According to HSE06, Fe2BaSi2N in I4/mmm (remark: doubtful; without LO-TO splitting) has a maximum zone-center phonon frequency (no LO-TO splitting) of 970 cm-1. At the AM05 level, CuLa2Ba in P4mm (on the lattice of BaLa2Ag) shows a density of states N(E) averaged over approximately E_F ± 0.2 eV of 1.320 states/eV per atom and a mean carrier speed at the Fermi energy of 2.714 10⁵ m/s.